According to rev-vdW-DF2, Co(acac)3 adsorbed on Si-terminated CoSi2(111) precovered with 2.0 N(CH3)2 per nm² (1.49 nm² cell, acac: acetylacetonate) has a longest C-C bond length within the adsorbate of 1.51 Å, a longest Co-O bond length within the adsorbate of 1.90 Å and a C-O bond length within the adsorbate of 1.28 Å.